According to r2SCAN, Ni and Si on each other's sites in YNi2Si (space group Pnma) (charge: 0) has a total energy change on exchanging the positions of two nearby atoms of 1.47 eV.